r2SCANh gives KZn15S15Cl in Pm, monoclinic a formation energy from the elements of -1.03 eV per atom.